Computed values

Calculations on the C-Sb pair (Cᵢ–Sb_Si) in diamond cubic Si (charge +2, spin 1/2, about Cs symmetry, nucleus: Si with 1 C at 1.77 Å and 2 Si at 2.29 Å, 1.77 Å from the atom with the most spin) with PBEsol on HSE06 geometries (remark: another electronic state than HSE06's; the isotropic part lacks core polarization) yield an isotropic hyperfine constant a(²⁹Si) of 5.69 MHz and an anisotropic ²⁹Si hyperfine constant b (A∥ = a + 2b) of -0.12 MHz.

With PBEsol on HSE06 geometries, we obtain for H at an interstitial site (Hᵢ) in 4H-SiC (4H polytype, charge 0, spin 1/2, about C3v symmetry, nucleus: Si with 4 C at 1.88 to 1.90 Å, 3.65 Å from the atom with the most spin, mean of 3 alike) (remark: this charge is never the stable one; the isotropic part lacks core polarization) an isotropic hyperfine constant a(²⁹Si) of -11.0 MHz and an anisotropic ²⁹Si hyperfine constant b (A∥ = a + 2b) of -0.68 MHz.

Calculations on the C-Al pair (C_N–Al_Si) in beta-Si₃N₄ (charge +1, spin 1/2, on the N site with 3 Si at a mean 1.73 Å, about C1 symmetry, nucleus: Si with 4 N at 1.67 to 1.96 Å, 2.86 Å from the atom with the most spin) with HSE06 (remark: the isotropic part lacks core polarization) yield an isotropic hyperfine constant a(²⁹Si) of -29.0 MHz and an anisotropic ²⁹Si hyperfine constant b (A∥ = a + 2b) of -3.70 MHz.

Calculations on the H-vacancy pair (Hᵢ–v_O) in α-quartz SiO₂ in P3₂21, no. 154 (charge 0, spin 1/2, about C1 symmetry, nucleus: Si with 3 O at 1.62 to 1.64 Å, with the most spin) with r2SCAN on HSE06 geometries (remark: this charge is never the stable one; the isotropic part lacks core polarization) yield an isotropic hyperfine constant a(²⁹Si) of -1177 MHz and an anisotropic ²⁹Si hyperfine constant b (A∥ = a + 2b) of -58.3 MHz.